Simulation summary

Compound & Symmetry & Case & Method & Remark & Extinction coefficient at 589 nm \\
\hline
Al$_{2}$SeSBrCl & Pm, #6 & superlattice with 2/2 periodicity & CAM-B3LYP & - & 0.000 \\
BaSrCd$_{2}$Bi$_{2}$H$_{2}$ & P4mm, #99 & superlattice with 1/1 periodicity & PBEsol & doubtful & 1.875 \\
HfVNi$_{2}$Ge$_{2}$ & Pmm2, #25 & superlattice with 1/1 periodicity & r2SCAN & doubtful: two programs disagree under PBEsol & 2.705 \\
W$_{3}$Pb & Pm$\bar{3}$n, #223 & - & PBEsol & doubtful: two programs disagree under PBEsol & 3.003 \\
VNiGe & P$\bar{6}$m2, #187 & - & r2SCAN & doubtful: two programs disagree under PBEsol & 2.505 \\